Calculated properties

One HCl molecule in densified amorphous SiO2 (at one cell's bottleneck, in a ring of 7 Si and 7 O atoms, centred 1.89 Å from the nearest atom of the undisturbed glass, closest contact H to O 1.53 Å, at the transition state) was studied in r2SCAN+rVV10 (remark: the glass is a bond-switching model; for the intact gas, which may also react with the glass), where its ω_harm of the guest (highest mode, fixed host) equals 2420 cm-1, its guest harm. vib. freq. (2nd highest, glass fixed) equals 830 cm-1, its harmonic vibrational frequency of the guest's 3rd highest mode with the glass atoms frozen equals 540 cm-1, its 4th highest harmonic frequency of the guest (host atoms fixed) equals 310 cm-1 and its 5th highest harmonic frequency of the guest (host atoms fixed) equals 230 cm-1.